α-quartz SiO2(0001) with 9.7 F per nm², etch step (*O)SiF3 + Cl(g) → *O• + SiClF3(g) (Cl• breaking the last Si-O back bond, from the Si side; once the site has reacted with 1 HF), 1.44 nm² cell by r2SCAN+rVV10 -> Bader charge of the reacting O atom at the transition state -1.10 e, Bader charge of the reacting Si atom at the transition state 3.34 e, Bader charge of the reacting Cl atom at the transition state -0.68 e